Computed values

[LDA] tetragonal CaMnNiP2 (I-4m2): lowest ω_opt(Γ) (< 0 if imaginary) = 203.5 cm-1
[PET-OMAD-S (machine-learned potential)] Pd3AsSe (C2/m): lowest ω_opt(Γ) (< 0 if imaginary) = 54.50 cm-1
[r2SCAN+D3(BJ)-ATM] tetragonal Hf2Pd2Cu2InGa (P-4m2), neutral N in an interstitial position, simulation box of 32 atoms: electronic DOS in a window of about ±0.4 eV centered on the Fermi energy = 0.320 states/eV per atom
[r2SCAN] trigonal HfTaCN (P3m1), (11-20) surface, film 9.3 angstroms in thickness: electronic DOS in a window of about ±0.2 eV centered on the Fermi energy = 0.423 states/eV per atom
[AM05] hexagonal CsYbS2 (P63/mmc), Br on the S site, substituted fraction x = 1/16: electronic DOS in a window of about ±0.4 eV centered on the Fermi energy = 0.182 states/eV per atom
[PBEsol] Ta2Co3Sn, (10-10) thin film, about 13 Å thick, orientation given in the ordered crystal's axes, with nickel in place of the outermost cobalt: electronic DOS in a window of about ±0.2 eV centered on the Fermi energy = 1.243 states/eV per atom
[OFR2] tetragonal UNCl (P4/nmm), O on the N site, substituted fraction x = 1/8 (remark: doubtful): electronic DOS in a window of about ±0.4 eV centered on the Fermi energy = 0.966 states/eV per atom, spin polarization P close to the Fermi level = 97.69 %
[HSE06] orthorhombic VNiGe (Pnma), (110) surface, film 4.6 angstroms in thickness: theoretical band-gap energy = 0.00 eV
[optB86b-vdW] rhombohedral Pd2AuSn4 (R-3m), (0001) surface, film 9.2 angstroms in thickness: vacuum work function = 4.19 eV
[LDA] monoclinic LaNbO4 (P21), neutral vacancy on the La sublattice, simulation box of 24 atoms: total magnetic moment per cell = 3 Bohr magnetons, largest atomic spin magnetic moment = 0.570 Bohr magnetons
[HSE06] TaWAu, (100) thin film, thickness t ≈ 8 Å: theoretical band-gap energy = 0.00 eV
[r2SCAN+rVV10] Ge3Si (P21/m), (001) surface, 13.0 Å film, hydrogen-capped (remark: doubtful: it includes the strain energy of another functional's geometry): excess energy per unit surface area vs. the bulk and free H2 molecules = 0.422 J m-2
[SevenNet-0+D3(BJ) (machine-learned potential)] monoclinic Zn2AlIn3Si2N8 (C2): formation energy = -0.60 eV atom⁻¹
[TPSSh] monoclinic C3Sn3Si2 (Cm): theoretical band-gap energy = 0.74 eV
[TM] orthorhombic IrPTe (Pmn21): theoretical smallest direct gap = 1.242 eV
[HSE06] tetragonal MnN (I4/m), (110) surface, film 5.3 angstroms in thickness: electronic DOS in a window of about ±0.2 eV centered on the Fermi energy = 0.294 states/eV per atom
[PBEsol] rhombohedral AgCl (R3m), (11-20) surface, film 4.2 angstroms in thickness: electron affinity = 3.94 eV [observed: AgCl (Fm-3m): electron affinity 3 eV]
[PBEsol] cubic Fe5Al3 (Im-3m), Pb on the Al site, substituted fraction x = 1/12: electronic DOS in a window of about ±0.4 eV centered on the Fermi energy = 1.029 states/eV per atom, spin polarization P close to the Fermi level = -25.51 %, total magnetic moment per cell = 16.96 Bohr magnetons, largest atomic spin magnetic moment = 2.261 Bohr magnetons
[PBEsol] Zr4PdAg (P4/mmm): electronic DOS in a window of about ±0.4 eV centered on the Fermi energy = 0.642 states/eV per atom
[GAM] orthorhombic Sc3PdO (Cmcm), S on the O site, substituted fraction x = 1/6: electronic DOS in a window of about ±0.4 eV centered on the Fermi energy = 0.878 states/eV per atom
[r2SCAN] rhombohedral Ga3B2P3Sb2 (R3m): electronic DOS in a window of about ±0.2 eV centered on the Fermi energy = 0.101 states/eV per atom
[r2SCAN] 2H-LiTaS2 (P63/mmc): length of lattice vector a = 3.348 Å, c-axis lattice parameter = 12.90 Å
[HSE06] hexagonal TiNi2 (P63/mmc), (10-10) surface, film 8.1 angstroms in thickness (remark: doubtful: it includes the strain energy of another functional's geometry): surface formation energy = 2.27 J m-2
[HISS] PbGe2Br6, two-dimensional structure: theoretical max. energy gap near E_F = 3.478 eV, theoretical gap between the highest occupied and lowest unoccupied levels = 3.478 eV
[HSE06] monoclinic Y2ScIn3Se6 (C2/m), Ca on the Y site, substituted fraction x = 1/6 (remark: doubtful): substitution energy E_sub = 1.26 eV
[r2SCAN] trigonal Ta4V2C3 (P3m1), neutral vacancy on the C sublattice (site 2 of 3), simulation box of 36 atoms: electronic DOS in a window of about ±0.4 eV centered on the Fermi energy = 0.507 states/eV per atom
[r2SCAN] tetragonal SrAuCuSi2 (I-4m2), (100) surface, film 8.5 angstroms in thickness: vacuum work function = 3.86 eV
[r2SCAN+D3(BJ)] tetragonal RuS (P4/nmm), two-dimensional structure, 1 monolayer: formation energy = -0.36 eV atom⁻¹
[r2SCAN+SOC] tetragonal TaW2Mo4 (I4mm), neutral antisite Ta on the W sublattice (8-fold site), simulation box of 35 atoms: electronic DOS in a window of about ±0.4 eV centered on the Fermi energy = 0.421 states/eV per atom
[r2SCAN] tetragonal Ta3Cr (P4/mmm): electronic DOS in a window of about ±0.4 eV centered on the Fermi energy = 1.119 states/eV per atom
[MACE-MPA-0 (machine-learned potential)] orthorhombic Cu2HgGeS2Te2 (Fmm2): Voigt–Reuss–Hill shear modulus = 15.58 GPa, VRH-averaged elastic modulus E = 42.06 GPa, Poisson's ratio (Voigt–Reuss–Hill average) = 0.349, longitudinal wave velocity of the polycrystalline aggregate = 3.363 km s⁻¹, S-wave velocity of the polycrystalline material = 1.618 km s⁻¹, Debye temperature (elastic) = 185.0 K
[HSE06] orthorhombic Ag2GeTe3 (Cmc21), (110) surface, film 19.8 angstroms in thickness: theoretical band-gap energy = 1.00 eV [observed: bulk Ag2GeTe3 (phase not stated): band gap 0.25 eV (thermal gap, transport)]